Q: What does DFT (PBEsol) give for a neutral Co-on-Y antisite defect (Co_Y) in ZnCo2Y2 [P4/mbm] (30-atom cell)?
A: The mean outward NN displacement Δr around the defect is -0.137 Å and the largest displacement of a host atom is 0.511 Å.

Q: What does hybrid DFT (HSE06) give for Y3LaTe4 [Cmmm]?
A: The electronic density of states near the Fermi level (within about 0.4 eV) is 0.527 states/eV per atom.